Simulation summary

r²SCAN+rVV10 run on trigonal V2CCl2 in P-3m1, #164 finished: enthalpy of formation = -1.16 eV/atom
DFT (PBE) run on orthorhombic Y2CaH6 in Immm, #71 finished: enthalpy of formation = -0.65 eV/atom
r2SCAN meta-GGA run on tetragonal Pd5FeV4 in P4/m, #83 finished: enthalpy of formation = -0.22 eV/atom
DFT (PBE) run on cubic Fe3Ge in Pm-3n, #223 finished: enthalpy of formation = -0.08 eV/atom
r²SCAN+rVV10 run on trigonal Bi2Pb2Te5 in P-3m1, #164 finished: enthalpy of formation = -0.30 eV/atom [experiment: formation enthalpy -225 kJ/mol]
HSE06 hybrid DFT run on cubic TaNa3S4 in P-43m, #215 finished: enthalpy of formation = -1.24 eV/atom
DFT (PBE) run on orthorhombic CoNaPO4 in Aem2, #39 finished: enthalpy of formation = -1.81 eV/atom
r2SCAN meta-GGA run on monoclinic ordered Ga0.6Al0.4As in Cm, #8 finished: enthalpy of formation = -0.52 eV/atom